First-principles data

With r2SCAN, we obtain for ZrTiIn2 in P4/mmm a modulus of elasticity in shear of 59.2 GPa, an E of 147 GPa, a ν of 0.25, a volumetric mass density of 7.41 g/cm^3, a hydrostatic bulk modulus of 96.3 GPa and an AU of 0.48.

With r2SCAN, we obtain for AlMoV2 in P4_2/mmc, no. 131 a modulus of elasticity in shear of 66.7 GPa, an E of 179 GPa, a ν of 0.34, a volumetric mass density of 6.57 g/cm^3, a hydrostatic bulk modulus of 193 GPa and an AU of 0.76.

Calculations on Nb15Ta in Cmmm, no. 65 with r2SCAN yield a modulus of elasticity in shear of 26.0 GPa, an E of 74.2 GPa, a ν of 0.43, a volumetric mass density of 9.07 g/cm^3, a hydrostatic bulk modulus of 177 GPa and an AU of 3.1.

With r2SCAN, we obtain for InRhZr6 in R-3, no. 148 a modulus of elasticity in shear of 47.9 GPa, an E of 123 GPa, a ν of 0.29, a volumetric mass density of 7.40 g/cm^3, a hydrostatic bulk modulus of 96.6 GPa and an AU of 0.35.

With r2SCAN+rVV10, we obtain for AuSrTe3Y in P2_1/m, no. 11 a modulus of elasticity in shear of 15.3 GPa, an E of 40.6 GPa, a ν of 0.33, a volumetric mass density of 6.79 g/cm^3, a hydrostatic bulk modulus of 38.7 GPa and an AU of 3.9.

Calculations on Cr4MgS8 in R-3m, no. 166 with r2SCAN yield a modulus of elasticity in shear of 34.1 GPa, an E of 86.2 GPa, a ν of 0.26, a volumetric mass density of 3.41 g/cm^3, a hydrostatic bulk modulus of 60.4 GPa and an AU of 0.15.

Calculations on Ca3Ni2Al7 in R-3m with r2SCAN yield a modulus of elasticity in shear of 52.9 GPa, an E of 128 GPa, a ν of 0.21, a volumetric mass density of 3.17 g/cm^3, a hydrostatic bulk modulus of 74.5 GPa and an AU of 0.04.

With r2SCAN, we obtain for V10Ge6C in P-31m a modulus of elasticity in shear of 120 GPa, an E of 292 GPa, a ν of 0.22, a volumetric mass density of 7.15 g/cm^3, a hydrostatic bulk modulus of 171 GPa and an AU of 0.05.

With r2SCAN, we obtain for BaGa4Sr in Immm, no. 71 a modulus of elasticity in shear of 32.9 GPa, an E of 79.1 GPa, a ν of 0.20, a volumetric mass density of 5.10 g/cm^3, a hydrostatic bulk modulus of 43.8 GPa and an AU of 0.20.

With r2SCAN, we obtain for Sr3MoO6 in R-3 a modulus of elasticity in shear of 37.6 GPa, an E of 100 GPa, a ν of 0.34, a volumetric mass density of 4.74 g/cm^3, a hydrostatic bulk modulus of 102 GPa and an AU of 0.37.

Calculations on Bi4CaO13Si3 in P6_3, no. 173 with r2SCAN yield a modulus of elasticity in shear of 46.0 GPa, an E of 116 GPa, a ν of 0.27, a volumetric mass density of 6.82 g/cm^3, a hydrostatic bulk modulus of 82.7 GPa and an AU of 0.22.

With r2SCAN, we obtain for B4FeIr2Rh2Y2 in Fmmm, no. 69 a modulus of elasticity in shear of 115 GPa, an E of 291 GPa, a ν of 0.27, a volumetric mass density of 10 g/cm^3, a hydrostatic bulk modulus of 205 GPa and an AU of 0.26.

With r2SCAN+rVV10, we obtain for C6H6IKO4S in P2_1/c, no. 14 a modulus of elasticity in shear of 6.7 GPa, an E of 17.2 GPa, a ν of 0.28, a volumetric mass density of 2.34 g/cm^3, a hydrostatic bulk modulus of 12.2 GPa and an AU of 1.3.

With r2SCAN, we obtain for AgS2Sc in C2/m, no. 12 a modulus of elasticity in shear of 18.4 GPa, an E of 50.2 GPa, a ν of 0.37, a volumetric mass density of 4.26 g/cm^3, a hydrostatic bulk modulus of 51.0 GPa and an AU of 6.6.

Calculations on AuCo3N in Pm-3m, no. 221 with r2SCAN yield a modulus of elasticity in shear of 93.4 GPa, an E of 244 GPa, a ν of 0.31, a volumetric mass density of 11.5 g/cm^3, a hydrostatic bulk modulus of 212 GPa and an AU of 0.07.

Calculations on MgTeO3·6H2O in R3, no. 146 with r2SCAN+rVV10 yield a modulus of elasticity in shear of 13.1 GPa, an E of 35.2 GPa, a ν of 0.34, a volumetric mass density of 2.53 g/cm^3, a hydrostatic bulk modulus of 34.6 GPa and an AU of 1.3.

Calculations on ZrIrSi2 in Cmcm with r2SCAN yield a modulus of elasticity in shear of 47.5 GPa, an E of 131 GPa, a ν of 0.38, a volumetric mass density of 8.72 g/cm^3, a hydrostatic bulk modulus of 169 GPa and an AU of 0.97.

Calculations on AlInN2Ti4 in P-6m2, no. 187 with r2SCAN yield a modulus of elasticity in shear of 113 GPa, an E of 275 GPa, a ν of 0.21, a volumetric mass density of 5.48 g/cm^3, a hydrostatic bulk modulus of 160 GPa and an AU of 0.05.

Calculations on AgIn3Sr2 in Cm, no. 8 with r2SCAN yield a modulus of elasticity in shear of 24.1 GPa, an E of 60.7 GPa, a ν of 0.26, a volumetric mass density of 6.06 g/cm^3, a hydrostatic bulk modulus of 41.3 GPa and an AU of 0.27.

Calculations on Au5BaIn in I-4m2, no. 119 with r2SCAN yield a modulus of elasticity in shear of 17.9 GPa, an E of 50.5 GPa, a ν of 0.41, a volumetric mass density of 13.6 g/cm^3, a hydrostatic bulk modulus of 89.0 GPa and an AU of 1.3.

Calculations on Tutton salt Rb2Mn(SO4)2·6H2O with r2SCAN+U yield a modulus of elasticity in shear of 9.4 GPa, an E of 25.1 GPa, a ν of 0.33, a volumetric mass density of 2.50 g/cm^3, a hydrostatic bulk modulus of 24.7 GPa and an AU of 0.64. Measurements on it find a density of 2.49 g/cm³ (288 K).

Calculations on Au3Ca2Zn2 in C2/m, no. 12 with r2SCAN yield a modulus of elasticity in shear of 20.5 GPa, an E of 56.1 GPa, a ν of 0.37, a volumetric mass density of 9.26 g/cm^3, a hydrostatic bulk modulus of 70.1 GPa and an AU of 0.95.

With r2SCAN, we obtain for Al3AuLa in I4mm, no. 107 a modulus of elasticity in shear of 53.7 GPa, an E of 135 GPa, a ν of 0.26, a volumetric mass density of 6.64 g/cm^3, a hydrostatic bulk modulus of 91.7 GPa and an AU of 0.19.

Calculations on B2HfMn2 in I4/mmm, no. 139 with r2SCAN yield a modulus of elasticity in shear of 139 GPa, an E of 333 GPa, a ν of 0.20, a volumetric mass density of 9.44 g/cm^3, a hydrostatic bulk modulus of 180 GPa and an AU of 0.24.